Simulation summary

CsCu₂Cl₃ (Cmcm, no. 63), +4.5% biaxial strain in (001), no Poisson relaxation by DFT-r2SCAN (remark: doubtful) → hole effective mass (harmonic mean over directions) 5.048 mₑ